Calculated properties

We ran r²SCAN on an O atom (bonded to 2 In and 1 Ga; 3.30 Å from the defect) at an O vacancy (charge +2; the missing O was bonded to 1 In and 2 Ga; nearest metals Ga at 1.8 Å, In at 1.9 Å, Ga at 2.9 Å, Ga at 3.2 Å and In at 3.7 Å) in amorphous In-Ga oxide (In:Ga = 1:1) (remark: such values missed their lab check; a learned potential made the glass) and found that its NQCC C_Q for ¹⁷O is 5.79 MHz and its quadrupolar asymmetry parameter ηQ is 0.29.
When an O atom (bonded to 4 In at 2.08 to 2.23 Å) in amorphous indium-gallium oxide (3:1 In:Ga) (defect-free quenched configuration #5) is calculated with LAK on r²SCAN geometries (remark: such values missed their lab check; a learned potential made the glass; the sign means little, as η is near 1), the NQCC C_Q for ¹⁷O is 0.66 MHz.
We ran LAK on r²SCAN geometries on an O atom (bonded to 1 In and 2 Ga; 3.65 Å from the defect) at an O vacancy (charge +2; the missing O was bonded to 3 Ga; nearest metals Ga at 2.2 Å, Ga at 2.6 Å, Ga at 2.6 Å, Ga at 3.1 Å and Ga at 3.2 Å) in amorphous indium-gallium oxide (1:2 In:Ga) (remark: such values missed their lab check; a learned potential made the glass; includes a lasting rearrangement of the glass; the sign means little, as η is near 1) and found that its NQCC C_Q for ¹⁷O is -5.41 MHz.
When an O atom (bonded to 2 Ga and 1 Zn; 3.77 Å from the defect) at an O vacancy with one H 2.8 Å away (charge -1; as H on metal; the missing O was bonded to 2 Ga and 1 Zn; the metals nearest to the vacant site are Ga at 1.5 Å, Ga at 1.5 Å, Zn at 2.6 Å, Ga at 3.5 Å and Zn at 3.5 Å) in amorphous gallium-zinc oxide (2:1 Ga:Zn) is calculated with LAK on r²SCAN geometries (remark: such values missed their lab check; a learned potential made the glass; metals trap two of the electrons), the NQCC C_Q for ¹⁷O is 4.79 MHz.
We ran r²SCAN with semicore states on an O atom (bonded to 3 In at 2.06 to 2.14 Å) in amorphous In-Ga-Zn-O (In:Ga:Zn = 3:1:1) (defect-free quenched configuration #6) (remark: such values missed their lab check; a learned potential made the glass; the sign means little, as η is near 1) and found that its NQCC C_Q for ¹⁷O is 3.71 MHz.
When an O atom (bonded to 1 In, 1 Ga and 2 Zn; 3.47 Å from the defect) at an O vacancy (charge +2; the missing O was bonded to 1 In, 2 Ga and 1 Zn; nearest metals Zn at 2.2 Å, Ga at 2.3 Å, Ga at 2.3 Å, In at 2.5 Å and Ga at 3.3 Å) in amorphous In-Ga-Zn-O (In:Ga:Zn = 2:3:1) is calculated with LAK on r²SCAN geometries (remark: such values missed their lab check; a learned potential made the glass; includes a lasting rearrangement of the glass), the NQCC C_Q for ¹⁷O is -1.70 MHz.
When an O atom (bonded to 1 In and 3 Zn; 3.29 Å from the defect) at an O vacancy with one H 2.0 Å away (charge -1; as H on metal; the missing O was bonded to 1 In and 3 Zn; the metals nearest to the vacant site are In at 1.6 Å, Zn at 1.9 Å, Zn at 2.1 Å, Zn at 2.6 Å and Zn at 3.3 Å) in amorphous indium-zinc oxide (1:1 In:Zn) is calculated with HSE06 on r²SCAN geometries (remark: such values missed their lab check; a learned potential made the glass; it may ionize in a larger cell; metals trap two of the electrons, and in HSE06 such forms are almost never as stable as charge +1), the NQCC C_Q for ¹⁷O is 3.05 MHz.
We ran HSE06 on r²SCAN geometries on an O atom (bonded to 3 In and 1 Ga; 3.40 Å from the defect) at interstitial H (charge -1; as a hydroxyl; nearest metals Ga at 2.5 Å, Ga at 2.6 Å, Ga at 2.6 Å, In at 2.8 Å and In at 2.8 Å) in amorphous In-Ga-Zn oxide (In:Ga:Zn = 3:2:1) (remark: such values missed their lab check; a learned potential made the glass; it may ionize in a larger cell; metals trap two of the electrons, and in HSE06 such forms are almost never as stable as charge +1; includes a lasting rearrangement of the glass; the sign means little, as η is near 1) and found that its NQCC C_Q for ¹⁷O is 2.31 MHz.
We ran LAK on r²SCAN geometries on an O atom (bonded to 3 In and 1 Zn; to 2 In and 1 Zn without the defect; 2.41 Å from the defect) at an O vacancy holding two H (charge +2; as one H on metal and a hydroxyl; the missing O was bonded to 2 In and 1 Zn; nearest metals Zn at 1.9 Å, In at 2.0 Å, In at 2.0 Å, In at 3.2 Å and Zn at 3.9 Å) in amorphous In-Zn oxide (In:Zn = 1:2) (remark: such values missed their lab check; a learned potential made the glass) and found that its NQCC C_Q for ¹⁷O is -3.86 MHz.
We ran LAK on r²SCAN geometries on an O atom (bonded to 1 In and 3 Zn; 2.88 Å from the defect) at an O vacancy holding one H (charge +1; as H on metal; the missing O was bonded to 1 In, 1 Ga and 2 Zn; nearest metals Zn at 1.8 Å, Zn at 1.9 Å, In at 2.2 Å, Ga at 2.3 Å and Zn at 3.4 Å) in amorphous In-Ga-Zn-O (In:Ga:Zn = 2:1:3) (remark: such values missed their lab check; a learned potential made the glass) and found that its NQCC C_Q for ¹⁷O is 1.73 MHz.
When an O atom (bonded to 3 Ga; 3.24 Å from the defect) at interstitial H (charge +1; as a hydroxyl; nearest metals Ga at 2.4 Å, Ga at 2.6 Å, Ga at 2.7 Å, In at 2.8 Å and In at 2.9 Å) in amorphous In-Ga oxide (In:Ga = 1:5) is calculated with LAK on r²SCAN geometries (remark: such values missed their lab check; a learned potential made the glass), the NQCC C_Q for ¹⁷O is 4.03 MHz.
When an O atom (bonded to 1 In, 2 Ga and 1 Zn; 2.91 Å from the defect) at an O vacancy (charge +2; the missing O was bonded to 1 In and 2 Ga; nearest metals In at 2.4 Å, Ga at 2.4 Å, Zn at 2.7 Å, Zn at 2.8 Å and Zn at 3.0 Å) in amorphous In-Ga-Zn-O (In:Ga:Zn = 1:2:1) is calculated with r²SCAN (remark: such values missed their lab check; a learned potential made the glass), the NQCC C_Q for ¹⁷O is -1.42 MHz and the quadrupolar asymmetry parameter ηQ is 0.89.
When an O atom (bonded to 2 In and 2 Zn; 3.54 Å from the defect) at an O vacancy with one H 2.5 Å away (charge -1; as H on metal; the missing O was bonded to 2 In, 1 Ga and 1 Zn; the metals nearest to the vacant site are In at 1.8 Å, In at 1.9 Å, In at 2.7 Å, In at 3.3 Å and Ga at 3.6 Å) in amorphous In-Ga-Zn-O (In:Ga:Zn = 5:1:3) is calculated with LAK on r²SCAN geometries (remark: such values missed their lab check; a learned potential made the glass; it may ionize in a larger cell; metals trap two of the electrons, and in HSE06 such forms are almost never as stable as charge +1), the NQCC C_Q for ¹⁷O is -2.12 MHz.
When an O atom (bonded to 2 Ga and 1 Zn; 1.61 Å from the defect) at an O vacancy (charge +2; the missing O was bonded to 3 Ga; nearest metals Ga at 1.5 Å, Ga at 2.0 Å, Ga at 2.8 Å, Ga at 3.0 Å and Ga at 3.4 Å) in amorphous gallium-zinc oxide (5:1 Ga:Zn) is calculated with LAK on r²SCAN geometries (remark: such values missed their lab check; a learned potential made the glass), the NQCC C_Q for ¹⁷O is 5.82 MHz.
When an O atom (neighbours In at 2.16 Å (which has 5 O), In at 2.18 Å (4 O), In at 2.27 Å (5 O), In at 2.30 Å (6 O); 2.48 Å from the defect) at an O vacancy holding one H (charge +1; as H on metal; the missing O was bonded to 2 In and 1 Ga; nearest metals In at 1.9 Å, Ga at 2.0 Å, In at 2.5 Å, In at 3.4 Å and In at 3.4 Å) in amorphous indium-gallium oxide (2:1 In:Ga) is calculated with HSE06 on r²SCAN geometries (remark: such values missed their lab check; a learned potential made the glass), the NQCC C_Q for ¹⁷O is -1.95 MHz and the quadrupolar asymmetry parameter ηQ is 0.58.
We ran HSE06 on r²SCAN geometries on an O atom (bonded to 2 In and 2 Zn; 3.28 Å from the defect) at an O vacancy holding one H (charge +1; as H on metal; the missing O was bonded to 4 In; nearest metals In at 1.9 Å, In at 2.4 Å, In at 2.4 Å, In at 2.8 Å and Zn at 3.5 Å) in amorphous indium-zinc oxide (2:1 In:Zn) (remark: such values missed their lab check; a learned potential made the glass) and found that its NQCC C_Q for ¹⁷O is 1.55 MHz.
We ran LAK on r²SCAN geometries on an O atom (bonded to 1 In and 2 Ga; 2.58 Å from the defect) at an O vacancy with one H 2.3 Å away (charge -1; as H on metal; the missing O was bonded to 2 In and 1 Ga; the metals nearest to the vacant site are Ga at 1.4 Å, In at 1.8 Å, In at 2.2 Å, Ga at 3.3 Å and Zn at 3.5 Å) in a-InGaZnO₄ (cooling rate 3 K/ps) (remark: such values missed their lab check; a learned potential made the glass; metals trap two of the electrons, and in HSE06 such forms are almost never as stable as charge +1) and found that its NQCC C_Q for ¹⁷O is 6.03 MHz.
When an O atom (bonded to 1 In, 1 Ga and 2 Zn at 1.81 to 2.27 Å) in amorphous In-Ga-Zn-O (In:Ga:Zn = 1:4:1) (defect-free quenched configuration #4) is calculated with LAK on r²SCAN geometries (remark: such values missed their lab check; a learned potential made the glass), the NQCC C_Q for ¹⁷O is 3.62 MHz.
When an O atom (bonded to 4 Zn at 1.96 to 2.06 Å) (the higher in coupling of 2 such) in amorphous Ga-Zn oxide (Ga:Zn = 1:5) (defect-free, quenched sample 5) is calculated with LAK on r²SCAN geometries (remark: such values missed their lab check; a learned potential made the glass), the NQCC C_Q for ¹⁷O is 2.52 MHz.
When an O atom (bonded to 4 Zn at 1.92 to 2.03 Å) (the lower in coupling of 2 such) in amorphous indium-zinc oxide (1:5 In:Zn) (defect-free quenched configuration #3) is calculated with LAK on r²SCAN geometries (remark: such values missed their lab check; a learned potential made the glass; the sign means little, as η is near 1), the NQCC C_Q for ¹⁷O is 1.63 MHz.
When an O atom (bonded to 1 In and 2 Ga; 2.53 Å from the defect) at an O vacancy (charge +2; the missing O was bonded to 1 In, 2 Ga and 1 Zn; nearest metals In at 2.0 Å, Ga at 2.3 Å, Zn at 2.4 Å, Ga at 2.4 Å and In at 2.7 Å) in amorphous In-Ga-Zn oxide (In:Ga:Zn = 1:3:2) is calculated with r²SCAN (remark: such values missed their lab check; a learned potential made the glass; includes a lasting rearrangement of the glass), the NQCC C_Q for ¹⁷O is 4.18 MHz and the quadrupolar asymmetry parameter ηQ is 0.09.
We ran r²SCAN on an O atom (bonded to 1 In, 1 Ga and 1 Zn; 3.01 Å from the defect) at interstitial H (charge -1; as H on metal; nearest metals Zn at 1.7 Å, Ga at 1.7 Å, Zn at 2.6 Å, Ga at 3.2 Å and In at 3.3 Å) in amorphous In-Ga-Zn-O (In:Ga:Zn = 1:1:2) (remark: such values missed their lab check; a learned potential made the glass; usually not the lowest form at this charge; includes a lasting rearrangement of the glass) and found that its NQCC C_Q for ¹⁷O is 4.97 MHz and its quadrupolar asymmetry parameter ηQ is 0.74.
We ran LAK on r²SCAN geometries on an O atom (bonded to 3 In and 1 Zn; 2.89 Å from the defect) at an O vacancy (charge +2; the missing O was bonded to 2 In and 2 Zn; nearest metals Zn at 2.3 Å, Zn at 2.4 Å, In at 2.5 Å, In at 2.6 Å and Zn at 2.9 Å) in amorphous indium-zinc oxide (1:3 In:Zn) (remark: such values missed their lab check; a learned potential made the glass) and found that its NQCC C_Q for ¹⁷O is 2.99 MHz.
When an O atom (bonded to 1 Ga and 3 Zn; 3.58 Å from the defect) at interstitial H (charge -1; as a hydroxyl; nearest metals Zn at 2.5 Å, Ga at 2.6 Å, Ga at 2.6 Å, Zn at 2.7 Å and Zn at 2.9 Å) in amorphous gallium-zinc oxide (1:1 Ga:Zn) is calculated with HSE06 on r²SCAN geometries (remark: such values missed their lab check; a learned potential made the glass; metals trap two of the electrons), the NQCC C_Q for ¹⁷O is -3.30 MHz.
When an O atom (bonded to 2 In and 1 Zn; 3.07 Å from the defect) at an O vacancy (charge 0; the missing O was bonded to 3 In; nearest metals In at 1.6 Å, In at 1.9 Å, In at 2.1 Å, In at 3.6 Å and In at 3.6 Å) in amorphous indium-zinc oxide (5:1 In:Zn) is calculated with LAK on r²SCAN geometries (remark: such values missed their lab check; a learned potential made the glass), the NQCC C_Q for ¹⁷O is 2.03 MHz.